{"compound": "4H-CSi", "system": "chlorine replacing carbon complexed with gallium replacing silicon, 4H polytype, charge +1, spin 1/2, on the hexagonal site of C and the hexagonal site of Si, about Cs symmetry, nucleus: Si with 4 C at 1.87 to 1.90 Å, 3.15 Å from the atom with the most spin, mean of 2 alike", "method": "PBEsol on HSE06 geometries", "Voronoi spin population of the atom [electrons]": 0.015}
{"compound": "alpha-quartz SiO2", "space_group": "P3221", "system": "C on Si's site next to Hf on Si's site, charge +1, spin 1/2, about C1 symmetry, nucleus: Si with 4 O at 1.60 to 1.62 Å, 3.38 Å from the atom with the most spin", "method": "DD-PBE0 on HSE06 geometries", "Voronoi spin population of the atom [electrons]": -0.001}
{"compound": "monoclinic ZrO2", "space_group": "P21/c", "system": "C on O's site next to Mg on Zr's site, charge 0, spin 1, on the O site with 3 Zr at a mean 2.09 Å, about C1 symmetry, nucleus: Mg with 6 O at 2.00 to 2.34 Å and 1 C at 2.40 Å, part of the defect, 2.4 Å from the atom with the most spin", "method": "r2SCAN on HSE06 geometries", "Voronoi spin population of the atom [electrons]": 0.021}
{"compound": "β-N4Si3", "space_group": "P63/m", "system": "antisite silicon on the nitrogen sublattice complexed with titanium replacing silicon, charge +3, spin 1, on the N site with 3 Si at a mean 1.74 Å, about Cs symmetry, nucleus: Si with 3 N at 1.70 to 1.75 Å, 2.71 Å from the atom with the most spin, mean of 2 alike", "method": "HSE06", "Voronoi spin population of the atom [electrons]": 0.047, "integrated s spin density inside the atomic PAW sphere [electrons]": 0.002, "l = 1 component of the spin population in the atom's PAW sphere [electrons]": 0.010, "integrated d spin density inside the atomic PAW sphere [electrons]": 0.005}